Computed values

Task: estimate the PBEsol ΔSCF on r2SCAN+rVV10 geometries result for a surface Ru atom (bonded to 9 Ru, and to O and C of the adsorbate; 1.2 Å below the adsorbate-free surface's top heavy atom; one of 3 alike) beside intact adsorbed tricarbonyl(2,3-dimethylbutadiene)ruthenium on (2×2)-O_hcp/Ru(0001) at θ_O = 0.25 (surface coverage 0.99 nm⁻²) (remark: its lab check passed, but had no case like this; at best metastable, as a reacted form is lower).
Answer: Ru 3d5/2 binding energy (referenced to the Fermi level, calibrated to one measured line) 279.85 eV and Ru 3d5/2 core-level shift with respect to the substrate line -0.14 eV

Q: What does transition-state theory on rev-vdW-DF2//r2SCAN+rVV10 give for the reaction O-H* + RuCpEt(CO)2 → O-Ru(C5H5)(CO)2* + C2H6 (RuCpEt(CO)2 = dicarbonyl(cyclopentadienyl)(ethyl)ruthenium) on H/O/TiN(111) with a full O layer on the next-layer N sites and an H:O ratio of 1:3, H sitting on O (0.93 nm² supercell, gas pressure 10 Pa) (remark: this method missed its lab check on sticking probabilities; with estimated vibrations)?
A: The base-10 logarithm of the unimolecular rate constant from the adsorbed state in s⁻¹ at 250 °C is -12.5.

Q: What does optB88-vdW//rev-vdW-DF2 give for the reaction CH3CHCH2* → CH2CHCH2* + H* on Rh(111) precovered with 9.9 CO per nm² (1.01 nm² cell) (remark: the same calculation in rev-vdW-DF2 missed its lab check on clean surfaces' barriers)?
A: The barrier height from the adsorbed reactant to the transition state is 0.41 eV, the reverse reaction barrier with respect to separately adsorbed products is 0.58 eV and the TS energy shift, covered minus clean surface, gas-referenced is 0.92 eV.

Q: What does harmonic transition-state theory on RPBE//rev-vdW-DF2 give for CH<sub>3</sub>C(C)C(CH)CH<sub>3</sub>* dissociation to CH<sub>3</sub>C(C)CCH<sub>3</sub>* + CH* over the Ru/Si-terminated CsCl-type RuSi(110) slab?
A: The log₁₀ of the forward rate constant k<sub>f</sub> (s⁻¹) at 200 °C is 1.0, the log₁₀ of the forward rate constant k<sub>f</sub> (s⁻¹) at 300 °C is 3.2, the log₁₀ of the forward rate constant k<sub>f</sub> (s⁻¹) at 400 °C is 4.8 and the log10 of the site-normalized backward rate constant in s⁻¹ at unit coverages, 300 °C is 5.5.